We ran r2SCAN+U on Sr2AgCu2V3O12 [C2/c] and found that its formation energy is -2.15 eV per atom.
We ran r2SCAN+rVV10 on Mg4(NO3)(OH)5F2 [P1] and found that its formation energy is -1.97 eV per atom.
When K2BiTi2NbO9 [Pmm2] is calculated with r²SCAN, the formation energy is -2.71 eV per atom.
When rock-salt InP [Fm-3m] is calculated with r²SCAN, the formation energy is -0.10 eV per atom. In experiments on InP (F-43m), the formation enthalpy is -88.7 kJ/mol (298 K).
We ran r2SCAN+rVV10 on RuSb4 [P21/c] and found that its formation energy is -0.03 eV per atom.
When chalcopyrite AgGaS2 [I-42d] is calculated with r2SCANh, the formation energy is -0.67 eV per atom. Experiment gives it a formation enthalpy of -302.8 kJ/mol (298 K, EMF).
When Bi2TeSe2 [P-3m1] is calculated with r²SCAN, the formation energy is -0.34 eV per atom. In experiments on Bi2TeSe2 (R-3m), the formation enthalpy is -128 kJ/mol, or -0.265 eV/atom.
We ran r2SCAN+rVV10 on Bi5Pd2Ge3Sb5O30 [C2] and found that its formation energy is -1.50 eV per atom.